First-principles data

CdSTe$_3$Zn$_3$ in Pmm2 by PET-MAD-S 1.6 (machine-learned potential) -> softest optical mode frequency at q = 0 (negative if unstable) 41.02 cm-1
alpha-quartz BeF2 in P3121, +1.5% biaxial strain in the (0001) plane, other dimensions held by MACE-MPA-0+D3(BJ) (machine-learned potential) -> softest optical mode frequency at q = 0 (negative if unstable) 86.04 cm-1
O$_2$Si in P6$_3$22, at 8 GPa by PBEsol+D3(BJ) -> softest optical mode frequency at q = 0 (negative if unstable) -118.7 cm-1
F$_5$In$_2$Na$_3$ in I4/mmm by SevenNet-l3i5 (machine-learned potential) -> softest optical mode frequency at q = 0 (negative if unstable) -77.33 cm-1
Ce$_2$S$_6$Zr in P$\bar{3}$m1 by DFT-LDA -> softest optical mode frequency at q = 0 (negative if unstable) 46.75 cm-1
FePd in P6$_3$/mmc by DFT (PBE) -> softest optical mode frequency at q = 0 (negative if unstable) 60.72 cm-1
RbOH in Cmcm, +2% biaxial strain in the (001) plane by DFT (PBE) (remark: doubtful) -> softest optical mode frequency at q = 0 (negative if unstable) -88.81 cm-1
InGaPAs in R3m, +0.75% biaxial strain in the (0001) plane by PET-MAD-S 1.6 (machine-learned potential) -> softest optical mode frequency at q = 0 (negative if unstable) 60.54 cm-1